Calculated properties

crystal	system	theory	remark	Bader charge of W (ground state) [e]	Bader charge of W (with the core hole, counting its charge) [e]
clean W(110) surface	surface W atom (bonded to 10 W, and to 2 O of the adsorbate; 0.1 Å above the adsorbate-free surface's top heavy atom) beside reacted H2O2 (split into 2 × OH (on W)), coverage 0.88 per nm²	r²SCAN on r²SCAN+rVV10 geometries	other products may be lower	0.34	-0.18